First-principles data

1. Ti(CH3)2 adsorbed on Si/Ti-terminated Ti5Si3(0001): rev-vdW-DF2 (remark: the program warned about an electronic state) shortest bond from adsorbate Ti to surface Si 2.54 Å, shortest bond from adsorbate Ti to surface Ti 2.60 Å, shortest bond from adsorbate C to surface Ti 2.37 Å, longest Ti-C bond length within the adsorbate 2.21 Å, longest C-H bond length within the adsorbate 1.12 Å